compound & space group & case & theory & remark & result \\
\hline
MnPd9Cu2 & P4/mmm & - & r2SCAN with spin–orbit coupling & - & orbital moment μ$_{L}$ of Mn for spins parallel to the c axis 0.013 μ_B; μ$_{orb}$ of Mn (spins ∥ a) 0.015 μ_B \\
Ti-Fe-Al compound TiFe$_{2}$Al$_{5}$ & I4/mmm & - & r2SCAN with spin–orbit coupling & - & magnetocrystalline anisotropy energy per unit volume -0.53 MJ/m³; magnetic anisotropy energy (MAE) -0.19 meV per magnetic atom \\
TiVPt2 & P4/mmm & - & r²SCAN & - & electronic DOS g(E$_{F}$) 0.61 per eV per atom; bare electronic specific heat coefficient γ 5.72 mJ/(mol K²) \\
Co3Ni12Ir & P4/mmm & - & r²SCAN & - & V$_{zz}$ at the Ir nucleus -3.59 ×10²¹ V/m²; quadrupole asymmetry parameter for iridium 0.00; Ir quadrupolar coupling constant C$_{Q}$ (absolute value) 70.7 MHz; highest Ir NQR frequency 35.4 MHz \\
Pr(SO4)(OH) & P21/c & at 300 K & r²SCAN & - & heat-capacity-weighted anharmonic phonon linewidth as a percentage of frequency 2.0 \\
Li-Ag-Sn compound Li$_{17}$Ag$_{3}$Sn$_{6}$ & P31m & - & r²SCAN & - & position of the lowest plasmon resonance 11.23 eV; spectral width of the hyperbolic regime 0.23 eV \\
uranium platinum carbide (U$_{2}$PtC$_{2}$) & I4/mmm & - & r²SCAN & - & V$_{zz}$ at the Pt nucleus -45.0 ×10²¹ V/m²; quadrupole asymmetry parameter for platinum 0.00 \\
La2FeRu2 & Immm & - & r2SCAN with spin–orbit coupling & - & magnetocrystalline anisotropy energy per unit volume 0.011 MJ/m³; magnetic anisotropy energy (MAE) 0.0070 meV per magnetic atom \\
KNaLaNbO$_{5}$ & P4/nmm & Ti$_{Nb}$, defect formation energy minimized over growth conditions & r2SCAN with HSE06 band edges & further charges may be stable & formation energy with the Fermi level at midgap -0.29 eV \\
Amm2 KNbO3(100) on Cmc21 SrBi2Ta2O9(100) & - & - & r2SCAN+rVV10 with HSE06 band edges & - & valence band lineup (KNbO$_{3}$ measured from SrBi$_{2}$Ta$_{2}$O$_{9}$) 0.28 eV; conduction band lineup (KNbO$_{3}$ measured from SrBi$_{2}$Ta$_{2}$O$_{9}$) -0.17 eV \\
barium calcium manganese sulfide (BaCaMnS$_{3}$) & Pnma & - & r²SCAN & - & min. magnon speed 0.72 km/s \\
barium magnesium iridium oxide (Ba$_{4}$MgIr$_{3}$O$_{12}$) & R$\bar{3}$m & - & r²SCAN & - & T$_{CW}$ -82 K \\
strontium titanium oxide (SrTiO$_{3}$) & Imma & Ti$_{i}$, defect formation energy minimized over growth conditions & r2SCAN with HSE06 band edges & further charges may be stable; By its imaginary polar vibration the perfect crystal would distort at 0 K, and these numbers are for the undistorted form & formation energy with the Fermi level at midgap -2.00 eV \\
molybdenite (MoS$_{2}$) & P6$_{3}$/mmc & C$_{S}$-N$_{S}$ pair & HSE & - & binding energy E$_{b}$ (energy cost of separating the pair) for n-type limit, E$_{F}$ = E$_{c}$ 0.14 eV \\
ytterbium iridium fluoride (YbIrF$_{7}$) & P2$_{1}$ & Mössbauer signal from 193Ir nuclei & r²SCAN & - & ΔE$_{Q}$(Ir) -5.84 mm/s; V$_{zz}$ at the Ir nucleus -37.8 ×10²¹ V/m²; quadrupole asymmetry parameter for iridium 0.08 \\
barium platinum gold silicide (Ba$_{2}$Pt$_{3}$AuSi$_{4}$) & P$\bar{4}$m2 & - & r²SCAN & - & V$_{zz}$ at the Au nucleus 7.04 ×10²¹ V/m²; quadrupole asymmetry parameter for gold 0.00 \\
Sr-Ir-Al compound SrIrAl & Pbcm & Mössbauer signal from 193Ir nuclei & r²SCAN & - & ΔE$_{Q}$(Ir) 2.63 mm/s; V$_{zz}$ at the Ir nucleus 16.9 ×10²¹ V/m²; quadrupole asymmetry parameter for iridium 0.21 \\
strontium vanadium oxide (SrV$_{2}$O$_{6}$) & C2/m & W$_{V}$, defect formation energy minimized over growth conditions & r2SCAN with HSE06 band edges & further charges may be stable; The perfect crystal gains by a distortion that a defect or a carrier set off in another calculation, so it is probably unstable at 0 K, and these numbers are for the undistorted form & defect formation energy of the 0 charge state for E$_{F}$ at the valence band edge 0.39 eV \\
cesium vanadium sulfide (CsVS$_{3}$) & P$\bar{1}$ & - & r2SCAN+rVV10 shifted to the HSE06 gap & - & long-wavelength limit of the optical refractive index n$_{∞}$ 2.57; optical dielectric constant 6.71; n(589 nm) 2.68; Δn (long-wavelength limit) 0.683; optical anisotropy Δn (589 nm) 0.634; E$_{onset}$ (direct absorption, α = 1/μm) 1.63 eV \\
CaY2Zn & P4/mmm & - & r²SCAN & - & V$_{zz}$ at the Ca nucleus -1.74 ×10²¹ V/m²; quadrupole asymmetry parameter for calcium 0.00; Ca quadrupolar coupling constant C$_{Q}$ (absolute value) 1.72 MHz; highest Ca NQR frequency 0.368 MHz; V$_{zz}$ at the Y nucleus 0.28 ×10²¹ V/m²; quadrupole asymmetry parameter for yttrium 0.00 \\
Sc-Co-Ir-Zn compound Sc$_{4}$CoIr$_{2}$Zn & R$\bar{3}$m & - & r²SCAN & - & V$_{zz}$ at the Ir nucleus -1.68 ×10²¹ V/m²; quadrupole asymmetry parameter for iridium 0.00; Ir quadrupolar coupling constant C$_{Q}$ (absolute value) 33.2 MHz; highest Ir NQR frequency 16.6 MHz \\
Ba-Ca-Au-Sn compound BaCaAu$_{2}$Sn$_{2}$ & P$\bar{3}$m1 & - & r²SCAN & - & V$_{zz}$ at the Au nucleus 21.2 ×10²¹ V/m²; quadrupole asymmetry parameter for gold 0.00; Au quadrupolar coupling constant C$_{Q}$ (absolute value) 281 MHz; highest Au NQR frequency 140 MHz \\
Ba-Rh compound BaRh$_{2}$ & Fd$\bar{3}$m & - & r²SCAN & - & D$_{sw}$ 1040 meV Å²; micromagnetic exchange constant 3.6 pJ/m \\
Li$_{2}$B$_{10}$H$_{10}$ & P6$_{4}$22 & temp. 300 K & r²SCAN & - & κ$_{lat}$ (grain size 100 nm) 1.2 W/m·K; heat-capacity-weighted anharmonic phonon linewidth as a percentage of frequency 2.9 \\
BaYAgSe2S & Cmcm & - & HSE06 with spin–orbit coupling & - & Seebeck coefficient S$_{a}$ of the undoped material at 900 K -402 μV K⁻¹; Seebeck coefficient along b at zero doping and T = 900 K -66 μV K⁻¹; thermopower S (undoped, c direction, 900 K) -161 μV K⁻¹ \\
AgMg2AlSe4 & I-42m & Al vacancy & HSE & further charges may be stable & (−/0) charge transition level above the VBM 1.32 eV; (−/0) charge transition level below the CBM 1.59 eV \\
orthorhombic Cd$_{2}$GeAs$_{4}$(001)/orthorhombic GeAsSe(001) & - & - & r2SCAN+rVV10 with HSE06 band edges & - & valence band lineup (Cd$_{2}$GeAs$_{4}$ measured from GeAsSe) 1.25 eV; conduction band lineup (Cd$_{2}$GeAs$_{4}$ measured from GeAsSe) -0.23 eV \\
Bi$_{2}$Ge$_{3}$Te$_{6}$ & R3m & hole-type charge carriers & HSE06 with spin–orbit coupling & - & Seebeck coefficient α for a doping density of 1e+19/cm³ at 600 K -16 μV K⁻¹ \\
YCo2NiB & P4/mmm & - & r²SCAN & - & T$_{CW}$ -267 K \\
tetragonal ZnGeP$_{2}$(101)/tetragonal CuGaS$_{2}$(101), lattice match 2 & - & - & r2SCAN+rVV10 with HSE06 band edges & this method missed its lab check & valence band lineup (ZnGeP$_{2}$ measured from CuGaS$_{2}$) 0.49 eV; conduction band lineup (ZnGeP$_{2}$ measured from CuGaS$_{2}$) 0.18 eV \\
barium palladium niobium oxide (Ba$_{4}$Pd$_{3}$NbO$_{12}$) & R$\bar{3}$m & - & HSE & - & maximum absolute local magnetic moment on Pd (atomic-sphere integration) 0.51 μ_B; maximum absolute local magnetic moment on O (atomic-sphere integration) 0.10 μ_B \\
Ir-Ga-Al compound IrGa$_{2}$Al & Cmcm & Mössbauer signal from 193Ir nuclei & r²SCAN & - & ΔE$_{Q}$(Ir) 3.36 mm/s; V$_{zz}$ at the Ir nucleus 20.7 ×10²¹ V/m²; quadrupole asymmetry parameter for iridium 0.56 \\